Relaxed structures from a DFT study of interstitial C at the Si core of the Lomer edge dislocation in SiC (F-43m)

They can include metastable forms and reference structures, such as a clean host or a free molecule. Learned potentials proposed many of the starting structures, and made any amorphous part.

The defect in the dipole's cell (C281Si280, net moment 2 μB), relaxed in r2SCAN:
561
Lattice="15.3561 -15.482 -1.5404 15.3562 15.482 1.5401 0 0 12.3218" pbc="T T T"
Si 15.306 -13.824 0
C 13.912 -12.652 0
C 16.963 -12.73 0
Si 15.745 -9.396 0
Si 18.827 -9.449 0
Si 12.736 -9.315 0
Si 9.73 -9.203 0
C 20.435 -8.364 0
C 14.276 -8.26 0
C 17.315 -8.308 0
C 8.191 -8.189 0
C 11.271 -8.201 0
Si 6.652 -5.155 0
Si 9.727 -5.151 -0.001
Si 12.733 -5.061 -0.001
Si 15.734 -4.988 0
Si 18.825 -4.954 0
Si 21.967 -4.884 0
Si 25.12 -4.881 0
C 8.19 -4.165 -0.002
C 5.175 -4.062 0.003
C 11.195 -4.044 -0.003
C 14.167 -3.902 0
C 17.22 -3.863 0
C 20.342 -3.795 0
C 26.744 -3.792 0
C 23.542 -3.695 0
Si 7.03 -1.041 -0.001
Si 9.333 -1.023 -0.003
Si 4.157 -0.695 0.002
Si 12.202 -0.67 0
Si 1.111 -0.592 0
Si 15.258 -0.582 0
Si 18.361 -0.516 0
Si 28.723 -0.519 0
Si 21.553 -0.365 0
Si 25.533 -0.365 0
C 15.057 -14.911 1.54
Si 14.07 -11.563 1.54
Si 17.118 -11.636 1.541
C 18.759 -10.568 1.541
C 15.662 -10.49 1.54
C 12.676 -10.371 1.54
Si 8.191 -7.176 1.54
Si 11.273 -7.179 1.54
Si 14.286 -7.19 1.54
Si 17.327 -7.196 1.541
Si 20.44 -7.214 1.541
Si 23.546 -7.211 1.539
C 6.646 -6.17 1.54
C 9.736 -6.167 1.54
C 12.777 -6.109 1.54
C 15.79 -6.082 1.54
C 18.872 -6.082 1.541
C 21.99 -6.042 1.54
Si 8.188 -3.164 1.54
Si 5.247 -3.02 1.54
Si 11.122 -3.003 1.54
Si 14.043 -2.817 1.54
Si 17.101 -2.76 1.54
Si 20.259 -2.669 1.54
Si 26.826 -2.668 1.54
Si 23.542 -2.539 1.54
C 6.766 -2.047 1.54
C 9.601 -2.033 1.54
C 3.918 -1.77 1.54
C 12.449 -1.751 1.54
C 15.47 -1.669 1.54
C 18.564 -1.613 1.54
C 28.521 -1.614 1.54
C 21.773 -1.481 1.54
C 25.312 -1.481 1.54
Si 6.224 1.427 1.54
Si 10.149 1.442 1.54
Si 3.038 1.589 1.54
Si 13.337 1.601 1.54
Si 16.425 1.663 1.54
Si 19.444 1.759 1.54
Si 27.645 1.758 1.54
Si 22.257 2.087 1.54
Si 24.833 2.086 1.54
C 8.201 2.406 1.54
C 4.774 2.648 1.54
C 11.607 2.661 1.54
C 14.772 2.76 1.54
C 17.822 2.832 1.54
C 20.705 3.05 1.54
C 26.386 3.05 1.54
C 23.545 3.324 1.54
Si 6.627 5.934 1.54
Si 9.763 5.948 1.54
Si 12.911 6.044 1.54
Si 15.99 6.087 1.54
Si 18.999 6.166 1.54
Si 22.007 6.279 1.54
C 8.191 7.105 1.54
C 11.306 7.134 1.54
C 14.423 7.179 1.54
C 17.459 7.219 1.54
C 20.466 7.279 1.54
Si 18.993 10.407 1.542
Si 12.91 10.537 1.541
Si 15.993 10.487 1.543
C 14.511 11.619 1.542
C 17.554 11.562 1.546
Si 15.297 -13.827 3.082
C 13.908 -12.652 3.08
C 16.953 -12.73 3.081
Si 18.829 -9.451 3.083
Si 15.745 -9.396 3.08
Si 12.736 -9.315 3.08
Si 9.731 -9.202 3.08
C 20.44 -8.367 3.085
C 14.276 -8.26 3.08
C 17.316 -8.309 3.081
C 8.191 -8.188 3.08
C 11.271 -8.201 3.08
Si 6.652 -5.155 3.08
Si 9.727 -5.151 3.081
Si 12.733 -5.062 3.082
Si 15.734 -4.988 3.08
Si 18.825 -4.953 3.081
Si 21.968 -4.884 3.08
Si 25.121 -4.881 3.079
C 8.19 -4.166 3.082
C 5.175 -4.063 3.078
C 11.195 -4.044 3.083
C 14.167 -3.902 3.08
C 17.22 -3.863 3.08
C 20.343 -3.795 3.08
C 26.744 -3.793 3.079
C 23.543 -3.696 3.08
Si 7.03 -1.041 3.082
Si 9.333 -1.023 3.083
Si 4.157 -0.695 3.079
Si 12.202 -0.67 3.081
Si 1.11 -0.592 3.081
Si 15.258 -0.582 3.08
Si 18.361 -0.516 3.08
Si 28.723 -0.519 3.08
Si 21.553 -0.365 3.08
Si 25.533 -0.365 3.08
C 5.88 0.367 3.08
C 10.485 0.388 3.083
C 2.784 0.504 3.08
C 13.586 0.519 3.08
C 16.672 0.577 3.08
C 19.766 0.673 3.08
C 27.321 0.672 3.08
C 22.726 1.069 3.08
C 24.362 1.069 3.08
Si 8.201 3.571 3.085
Si 4.904 3.752 3.083
Si 11.482 3.768 3.079
Si 14.619 3.853 3.08
Si 17.666 3.92 3.08
Si 20.614 4.103 3.08
Si 26.478 4.103 3.08
Si 23.546 4.29 3.08
C 6.601 4.769 3.084
C 9.793 4.79 3.08
C 12.983 4.927 3.08
C 16.076 4.996 3.08
C 19.06 5.111 3.08
C 22.018 5.273 3.08
C 25.075 5.274 3.08
Si 11.306 8.287 3.076
Si 14.409 8.29 3.079
Si 17.447 8.286 3.08
Si 20.464 8.3 3.08
C 9.744 9.445 3.08
C 12.868 9.411 3.078
C 15.942 9.395 3.079
C 18.955 9.362 3.08
Si 17.679 12.65 3.08
Si 14.628 12.72 3.08
C 16.257 13.805 3.081
C 15.034 -14.915 4.62
Si 14.066 -11.564 4.621
Si 17.11 -11.638 4.622
C 18.762 -10.57 4.623
C 15.659 -10.488 4.62
C 12.675 -10.37 4.62
Si 8.191 -7.176 4.621
Si 11.272 -7.179 4.621
Si 14.286 -7.191 4.621
Si 17.327 -7.196 4.621
Si 20.441 -7.213 4.622
Si 23.551 -7.21 4.62
C 6.644 -6.169 4.621
C 9.736 -6.167 4.622
C 12.777 -6.109 4.622
C 15.79 -6.082 4.621
C 18.872 -6.081 4.621
C 21.993 -6.041 4.621
Si 8.185 -3.161 4.624
Si 5.238 -3.023 4.617
Si 11.118 -2.998 4.625
Si 14.044 -2.818 4.62
Si 17.102 -2.76 4.62
Si 20.26 -2.669 4.62
Si 26.824 -2.669 4.62
Si 23.542 -2.539 4.62
C 6.758 -2.051 4.619
C 9.596 -2.022 4.632
C 3.887 -1.797 4.601
C 12.451 -1.751 4.62
C 15.472 -1.67 4.62
C 18.565 -1.613 4.62
C 28.515 -1.616 4.62
C 21.774 -1.482 4.62
C 25.31 -1.482 4.62
Si 6.165 1.396 4.644
Si 10.162 1.452 4.626
Si 3.017 1.578 4.626
Si 13.347 1.601 4.621
Si 16.43 1.663 4.621
Si 19.446 1.759 4.621
Si 27.641 1.757 4.621
Si 22.257 2.087 4.621
Si 24.832 2.086 4.621
C 8.244 2.42 4.642
C 4.755 2.643 4.624
C 11.622 2.665 4.622
C 14.78 2.761 4.621
C 17.826 2.832 4.621
C 20.706 3.051 4.621
C 26.384 3.051 4.621
C 23.545 3.324 4.621
Si 6.634 5.929 4.625
Si 9.788 5.974 4.606
Si 12.922 6.051 4.616
Si 15.995 6.089 4.62
Si 19.002 6.167 4.62
Si 22.008 6.279 4.621
C 8.198 7.107 4.621
C 11.321 7.148 4.612
C 14.43 7.183 4.618
C 17.463 7.22 4.62
C 20.467 7.28 4.62
Si 18.994 10.407 4.618
Si 12.91 10.535 4.618
Si 15.993 10.486 4.617
C 14.51 11.618 4.619
C 17.554 11.561 4.614
Si 4.087 -0.74 6.135
C 5.719 0.269 6.118
Si 8.314 3.654 6.121
C 9.853 4.842 6.143
Si 15.277 -13.828 6.161
C 13.894 -12.652 6.161
C 16.914 -12.732 6.161
Si 15.746 -9.396 6.161
Si 18.831 -9.45 6.161
Si 12.736 -9.315 6.161
Si 9.73 -9.202 6.161
C 20.443 -8.366 6.161
C 14.276 -8.26 6.161
C 17.317 -8.309 6.161
C 8.191 -8.188 6.161
C 11.271 -8.201 6.161
Si 6.649 -5.154 6.161
Si 9.724 -5.15 6.162
Si 12.731 -5.061 6.162
Si 15.734 -4.988 6.161
Si 18.825 -4.953 6.161
Si 21.969 -4.884 6.161
Si 25.121 -4.881 6.161
C 8.186 -4.166 6.163
C 5.172 -4.06 6.16
C 11.192 -4.043 6.164
C 14.167 -3.902 6.161
C 17.22 -3.862 6.161
C 20.343 -3.795 6.161
C 26.743 -3.793 6.16
C 23.543 -3.696 6.161
Si 6.993 -1.034 6.161
Si 9.319 -0.994 6.169
Si 12.214 -0.671 6.16
Si 1.084 -0.599 6.16
Si 15.264 -0.583 6.16
Si 18.364 -0.517 6.161
Si 28.713 -0.521 6.16
Si 21.553 -0.365 6.161
Si 25.53 -0.366 6.161
C 10.511 0.393 6.166
C 2.734 0.485 6.158
C 13.6 0.517 6.161
C 16.68 0.575 6.161
C 19.77 0.672 6.161
C 27.311 0.671 6.161
C 22.725 1.07 6.161
C 24.36 1.069 6.161
Si 4.895 3.728 6.17
Si 11.528 3.781 6.154
Si 14.638 3.856 6.161
Si 17.674 3.921 6.161
Si 20.617 4.103 6.161
Si 26.476 4.103 6.161
Si 23.547 4.29 6.161
C 6.628 4.752 6.177
C 13.01 4.941 6.157
C 16.088 5 6.16
C 19.065 5.113 6.161
C 22.019 5.274 6.161
C 25.075 5.274 6.161
Si 11.309 8.289 6.157
Si 14.413 8.292 6.159
Si 17.448 8.288 6.16
Si 20.464 8.3 6.161
C 9.747 9.446 6.16
C 12.87 9.412 6.159
C 15.944 9.398 6.159
C 18.955 9.365 6.16
Si 17.663 12.637 6.151
Si 14.621 12.717 6.159
C 16.244 13.798 6.158
C 15.034 -14.915 7.702
Si 14.066 -11.564 7.701
Si 17.11 -11.639 7.7
C 18.762 -10.57 7.699
C 15.659 -10.488 7.702
C 12.675 -10.37 7.701
Si 8.19 -7.176 7.701
Si 11.272 -7.179 7.701
Si 14.286 -7.191 7.701
Si 17.327 -7.196 7.701
Si 20.441 -7.213 7.7
Si 23.551 -7.21 7.702
C 6.643 -6.169 7.701
C 9.735 -6.168 7.701
C 12.777 -6.11 7.701
C 15.79 -6.082 7.701
C 18.872 -6.081 7.701
C 21.992 -6.041 7.701
Si 8.18 -3.159 7.701
Si 5.232 -3.019 7.701
Si 11.113 -2.994 7.701
Si 14.044 -2.818 7.701
Si 17.102 -2.76 7.701
Si 20.26 -2.669 7.701
Si 26.822 -2.669 7.701
Si 23.542 -2.539 7.701
C 6.754 -2.047 7.701
C 9.587 -2.018 7.701
C 3.881 -1.792 7.701
C 12.45 -1.751 7.701
C 15.472 -1.67 7.701
C 18.566 -1.613 7.701
C 28.511 -1.617 7.701
C 21.774 -1.482 7.701
C 25.308 -1.482 7.701
Si 5.884 1.239 7.701
Si 10.338 1.483 7.701
Si 2.954 1.57 7.701
Si 13.395 1.608 7.701
C 7.598 1.684 7.701
Si 16.446 1.664 7.701
Si 19.452 1.759 7.701
Si 27.634 1.757 7.701
Si 22.258 2.087 7.701
Si 24.83 2.086 7.701
C 4.647 2.617 7.701
C 8.664 2.576 7.701
C 11.736 2.684 7.701
C 14.816 2.763 7.701
C 17.838 2.832 7.701
C 20.709 3.052 7.701
C 26.38 3.052 7.701
C 23.545 3.324 7.701
Si 6.643 5.933 7.701
Si 9.793 5.978 7.701
Si 12.929 6.052 7.701
Si 15.999 6.09 7.701
Si 19.003 6.167 7.701
Si 22.008 6.28 7.701
C 8.203 7.109 7.701
C 11.326 7.148 7.701
C 14.434 7.186 7.701
C 17.464 7.222 7.701
C 20.467 7.28 7.701
Si 18.991 10.409 7.7
Si 12.909 10.534 7.701
Si 15.991 10.487 7.7
C 14.507 11.617 7.7
C 17.551 11.563 7.698
Si 15.297 -13.826 9.24
C 13.908 -12.652 9.241
C 16.953 -12.73 9.241
Si 18.829 -9.451 9.239
Si 15.745 -9.396 9.242
Si 12.736 -9.315 9.242
Si 9.73 -9.202 9.242
C 20.44 -8.367 9.237
C 14.276 -8.261 9.242
C 17.316 -8.308 9.241
C 8.19 -8.189 9.242
C 11.271 -8.201 9.242
Si 6.649 -5.154 9.241
Si 9.724 -5.15 9.24
Si 12.731 -5.061 9.24
Si 15.733 -4.988 9.241
Si 18.825 -4.953 9.241
Si 21.968 -4.884 9.241
Si 25.12 -4.881 9.242
C 8.186 -4.166 9.24
C 5.171 -4.06 9.242
C 11.192 -4.043 9.239
C 14.167 -3.902 9.241
C 17.22 -3.863 9.241
C 20.342 -3.795 9.241
C 26.743 -3.793 9.242
C 23.542 -3.696 9.242
Si 6.993 -1.034 9.241
Si 9.319 -0.994 9.234
Si 12.214 -0.671 9.243
Si 1.084 -0.599 9.243
Si 15.264 -0.583 9.242
Si 18.364 -0.517 9.242
Si 28.713 -0.521 9.241
Si 21.553 -0.365 9.241
Si 25.529 -0.365 9.241
C 10.511 0.393 9.237
C 2.734 0.485 9.244
C 13.6 0.517 9.241
C 16.68 0.575 9.242
C 19.77 0.672 9.242
C 27.311 0.671 9.241
C 22.725 1.07 9.241
C 24.36 1.069 9.241
Si 4.895 3.728 9.233
Si 11.528 3.781 9.248
Si 14.638 3.856 9.242
Si 17.673 3.921 9.241
Si 20.617 4.103 9.241
Si 26.476 4.103 9.241
Si 23.546 4.29 9.241
C 6.628 4.752 9.226
C 13.01 4.941 9.245
C 16.088 5 9.242
C 19.065 5.113 9.242
C 22.019 5.274 9.242
C 25.075 5.274 9.242
Si 11.309 8.289 9.245
Si 14.412 8.293 9.243
Si 17.448 8.288 9.242
Si 20.463 8.301 9.242
C 9.747 9.446 9.242
C 12.87 9.412 9.243
C 15.944 9.399 9.242
C 18.954 9.365 9.242
Si 17.659 12.639 9.242
Si 14.617 12.716 9.242
C 16.236 13.796 9.241
Si 4.087 -0.74 9.267
C 5.719 0.27 9.285
Si 8.314 3.654 9.282
C 9.853 4.843 9.26
C 15.057 -14.911 10.782
Si 14.07 -11.564 10.782
Si 17.118 -11.636 10.781
C 18.759 -10.568 10.78
C 15.662 -10.49 10.782
C 12.676 -10.371 10.782
Si 8.19 -7.176 10.781
Si 11.272 -7.179 10.781
Si 14.286 -7.191 10.781
Si 17.327 -7.196 10.781
Si 20.44 -7.214 10.78
Si 23.546 -7.211 10.782
C 6.644 -6.169 10.782
C 9.735 -6.167 10.781
C 12.776 -6.109 10.781
C 15.79 -6.082 10.781
C 18.871 -6.082 10.781
C 21.99 -6.042 10.781
Si 8.185 -3.161 10.779
Si 5.238 -3.023 10.786
Si 11.118 -2.998 10.777
Si 14.044 -2.818 10.782
Si 17.102 -2.76 10.782
Si 20.26 -2.669 10.782
Si 26.823 -2.668 10.782
Si 23.542 -2.539 10.782
C 6.758 -2.051 10.784
C 9.596 -2.022 10.771
C 3.887 -1.796 10.802
C 12.451 -1.751 10.782
C 15.472 -1.67 10.782
C 18.565 -1.613 10.782
C 28.515 -1.616 10.782
C 21.773 -1.482 10.782
C 25.309 -1.482 10.782
Si 6.165 1.396 10.759
Si 10.162 1.452 10.777
Si 3.017 1.578 10.777
Si 13.347 1.601 10.781
Si 16.43 1.663 10.781
Si 19.446 1.759 10.782
Si 27.641 1.757 10.781
Si 22.257 2.087 10.782
Si 24.832 2.086 10.781
C 8.244 2.42 10.76
C 4.755 2.644 10.778
C 11.622 2.665 10.781
C 14.78 2.761 10.781
C 17.825 2.832 10.782
C 20.705 3.051 10.782
C 26.384 3.051 10.781
C 23.545 3.324 10.781
Si 6.634 5.929 10.777
Si 9.788 5.974 10.796
Si 12.923 6.051 10.787
Si 15.995 6.09 10.783
Si 19.001 6.167 10.782
Si 22.007 6.279 10.782
C 8.198 7.107 10.782
C 11.321 7.148 10.791
C 14.43 7.185 10.785
C 17.462 7.222 10.783
C 20.466 7.28 10.782
Si 18.991 10.409 10.783
Si 12.908 10.534 10.784
Si 15.991 10.487 10.784
C 14.507 11.617 10.783
C 17.551 11.563 10.785
C 5.88 0.367 12.323
C 10.485 0.388 12.319
C 2.784 0.504 12.322
C 13.586 0.519 12.322
C 16.672 0.577 12.322
C 19.766 0.673 12.322
C 27.321 0.672 12.322
C 22.726 1.069 12.322
C 24.362 1.069 12.322
Si 8.201 3.571 12.318
Si 4.904 3.751 12.32
Si 11.482 3.768 12.323
Si 14.619 3.854 12.322
Si 17.666 3.92 12.322
Si 20.614 4.103 12.322
Si 26.478 4.103 12.322
Si 23.546 4.29 12.322
C 6.601 4.769 12.318
C 9.793 4.79 12.322
C 12.983 4.927 12.322
C 16.076 4.996 12.322
C 19.06 5.111 12.322
C 22.017 5.273 12.322
C 25.075 5.273 12.322
Si 11.306 8.288 12.327
Si 14.41 8.292 12.325
Si 17.447 8.288 12.323
Si 20.463 8.3 12.322
C 9.744 9.445 12.323
C 12.868 9.412 12.325
C 15.943 9.398 12.324
C 18.954 9.364 12.323
Si 17.663 12.638 12.332
Si 14.621 12.718 12.324
C 16.244 13.799 12.325
